crystal  symmetry  case  theory  remark  result
one Pd adatom on freestanding perfect h-BN monolayer with the in-plane lattice expanded by 4% biaxially  -  -  r²SCAN+rVV10  this method missed its lab check  E_b at the lowest-energy site, relative to the free atom (positive = bound) 1.50 eV; energy at the penetration transition state, referenced to the free atom 4.40 eV; most favorable site energy measured from bulk palladium 2.94 eV; energy relative to bulk Pd at the transition state for passing through 8.84 eV
single Ag atom on freestanding 1T-ZrS2 monolayer with two S vacancies at nearest sites on opposite faces  -  where it lands, in a periodic sheet of 46 atoms  HSE06+rVV10 on r²SCAN+rVV10 geometries  -  E_HOMO vs. vacuum level on the side with the atom -5.13 eV; LUMO level, with the atom-side vacuum level as zero -4.84 eV
dissociation of adsorbed Mo(NH3)Br3 into adsorbed Mo(NH2)Br3 and H on Mo/N-terminated β-Mo2N(001)  -  -  harmonic transition-state theory on r²SCAN+rVV10//rev-vdW-DF2  the same calculation in rev-vdW-DF2 missed its lab check on barriers; may include the slab's own magnetism; the barrier may be far too high, as the path may not begin at the reactant's lowest pose  log10(k_f/s⁻¹) at 200 °C 7.4; log10(k_f/s⁻¹) at 300 °C 8.2; log10(k_f/s⁻¹) at 400 °C 8.9; log10(k_rev/s⁻¹) at 300 °C, per site at unit coverages -2.4
gaseous AlMe2(CH2tBu)  -  name: dimethyl(neopentyl)aluminium  ωB97M-V//ωB97X-D3(BJ)  -  energy change on structural relaxation of the cation after vertical ionization -0.93 eV
gas-phase reaction SnCl(NH2)3 → SnCl(NH2)2 + NH2  -  -  PBE0-D3(BJ)  not checked against measurements  bond dissociation energy at 298 K (as an enthalpy) 290.6 kJ/mol; molar reaction entropy Δ_rS_m at 298 K and 1 bar 173 J/(mol K)
gas-phase dissociative electron attachment e⁻ + AlCl(NMe2) → AlCl + NMe2⁻  -  -  B2GP-PLYP-D3(BJ)//ωB97X-D3(BJ)  not checked against measurements  thermochemical reaction threshold ΔE(0 K) 1.50 eV
amorphous In-Ga-Zn oxide (In:Ga:Zn = 1:1:2)  -  O atom (bonded to 2 In and 2 Zn; 3.68 Å from the defect) at interstitial H (charge +1; as a hydroxyl; nearest metals Zn at 2.3 Å, In at 2.6 Å, In at 2.8 Å, Ga at 2.8 Å and Zn at 3.3 Å)  r2SCAN  such values missed their lab check; a learned potential made the glass  C_Q(¹⁷O) -2.42 MHz; EFG tensor asymmetry 0.35
gas-phase ion-pair formation e⁻ + InMe → In⁺ + CH3⁻ + e⁻  -  -  r²SCAN-D4//ωB97X-D3(BJ)  not checked against measurements  thermochemical reaction threshold ΔE(0 K) 8.06 eV
otherwise H-covered 4H-SiC(0001)  -  reaction SiH2Cl2(g) → SiH2Cl* + Cl* (dissociative adsorption) at two neighbouring top atoms (bare Si and bare Si), 0.98 nm² cell  transition-state theory on RPBE//r²SCAN+rVV10  r2SCAN+rVV10 missed its lab check on barriers; a spin crossing wasn't calculated; its electronic state is in doubt  log₁₀ of the rate of crossing the barrier from the gas, per free site, in s⁻¹, at p = 1 Torr and T = 1100 °C 0.5; log₁₀ of the rate of crossing the barrier from the gas, per free site, in s⁻¹, at p = 1 Torr and T = 1350 °C 0.9; log₁₀ of the rate of crossing the barrier from the gas, per free site, in s⁻¹, at p = 1 Torr and T = 1600 °C 1.2
tetragonal TiAlN2  I4_1/amd, no. 141  V_Ti–F complex, F next to 2 Ti and 5 N and 1 Al, one Al atom moved from its own site to a site of Ti  r2SCAN  not checked against measurements; the lone vacancy reconstructs, with one Al atom moved from its own site to a site of Ti  vacancy trapping energy of interstitial fluorine neglecting zero-point energy (positive when trapping is favorable) 1.48 eV; E_bind(F_i–vacancy) incl. ZPE (attraction positive) 1.47 eV
hydrolysis of the Si-Si bond in Si(SiH3)2(OH)-SiH3 (a cluster model of silicon) in aqueous solution  -  3 further explicit waters, in pure water, associative path  ωB97M-V/C-PCM//B3LYP-D4  this method missed its lab check  overall free-energy barrier ΔG‡ (25 °C, largest climb from the reactants or any earlier minimum) 115.5 kJ/mol; decadic logarithm of the Eyring–Polanyi rate per bond in s⁻¹ at 25 °C in neat water -7.4
m-ZrO2  -  Hg-on-Zr substitution, net spin 1 μB at charge -3 and 0 μB at charge -4  r2SCAN  one charge is never the lowest (negative U); it has rearranged away from the named sites  offset ΔQ of the potential energy curve minima for charge states -3 and -4 6.33 amu^½ Å; largest atomic displacement between the -3 and -4 charge states 0.41 Å
β-phase Si3N4 (0001) surface with areal densities of 6.0 NH2/nm² and 6.0 NH/nm²  -  band of the N-H stretch of weakly hydrogen-bonded NH bonded to two Si (mixed with the N-H stretch of hydrogen-bonded NH bonded to two Si; one mode per cell) at the reacting site after the step Mo(CO)6 → Mo(CO)5* + CO, 1.5 nm² cell  r²SCAN+rVV10  not checked against measurements; the product may have lower forms  IR intensity per cell with the field normal to the surface 0.1 km/mol
cubic Cu  Fm-3m, no. 225  Si randomly substituted for Cu, 2.9 per 100 lattice sites  PBEsol  -  Fermi-level DOS per atom 0.30 states/(eV atom)
Al/Ir-terminated IrAl(110) with adsorbed PH3  -  -  optB88-vdW//rev-vdW-DF2  the same calculation in rev-vdW-DF2 missed its lab check  E_ads (negative if bound) -1.73 eV
polar orthorhombic (Pca21) ZrO2 with In on 3.12% of the cation sites and Ta on 3.12% of the cation sites  -  stress-free, one quasi-random Zr30InTaO64 cell  r2SCAN  not checked against measurements  a 5.286 Å; cell length b 5.068 Å; lattice constant c 5.096 Å
excess fluorine atom in a-Ti42Si8N50  -  mean over cells, without zero-point energy  r2SCAN  not checked against measurements; for H in metallic glasses such barriers are mostly above the measured ones; a learned potential made the glass  activation energy of permeability (per atom, from F2 gas) -2.05 eV
gas-phase abstraction Co(tmeda)Cl2 + H → Co(CH3N(CH2)CH2CH2N(CH3)CH3)Cl2 + H2  -  tmeda: tetramethylethylenediamine  r²SCAN-D4//ωB97X-D3(BJ)  the same calculation in ωB97M-V missed its lab check on transition metals' reaction enthalpies; spin-contaminated  reaction enthalpy ΔH_r (298 K) -117.0 kJ/mol
gas-phase dissociation acnac⁻ → CH3C(O)CHC(CH3)NCH2 + H⁻  -  parent molecule: the neutral radical of the 4-methylamino-3-penten-2-onato ligand  ωB97M-V//ωB97X-D3(BJ)  not checked against measurements  fragmentation energy at 0 K 3.44 eV
RuAl2  I4/mmm  r2SCAN structure  PBEsol  its Fermi surface is small, so slight doping could change this greatly; it has a gap, or nearly one, in some functional, so may be no metal  ρλ along the a axis at constant λ 180 ×10⁻¹⁶ Ω m²; ρλ along the c axis at constant λ 129 ×10⁻¹⁶ Ω m²; ρ·λ (constant-MFP model, with ρ taken as 3/Tr σ) 159 ×10⁻¹⁶ Ω m²
amorphous multicomponent oxide with In, Ga and Zn cations in a mole ratio of 3:1:2  -  O vacancy (charge +1; the missing O was bonded to 1 In, 2 Ga and 1 Zn; nearest metals In at 1.8 Å, Ga at 2.1 Å, Zn at 2.1 Å, Ga at 2.2 Å and In at 3.8 Å)  r2SCAN  not checked against measurements; a learned potential made the glass; it may ionize in a larger cell; this form is never the stable one in HSE06  second-moment width √M_2 of the full In, Ga and H ESR hyperfine envelope 531.3 mT; overall ESR hyperfine broadening from In, Ga and H nuclei (standard deviation σ, single dominant nucleus excluded) 32.8 mT; spin-density participation ratio normalised to a cell of about 170 atoms 0.045
Al(CH3)3* dissociation into Al(CH3)2* and CH3* on Mo(111)  -  -  optB88-vdW//rev-vdW-DF2  this method puts whole depositions too far uphill  reaction energy at infinite separation of the adsorbed species 0.05 eV
w-Al0.75Sc0.25N:(Zn,O) with Zn substituting 2.08% of cations and O substituting 2.08% of anions  -  stress-free, one quasi-random Al35Sc12ZnN47O cell  PBEsol  -  v_L along c at constant D 8.95 km s⁻¹
cubic YCu4In  F-43m, no. 216  r2SCAN structure  HSE06  its Fermi surface is small, so slight doping could change this greatly  product of bulk resistivity and electron mean free path, ρ₀λ, for constant mean free path 641 ×10⁻¹⁶ Ω m²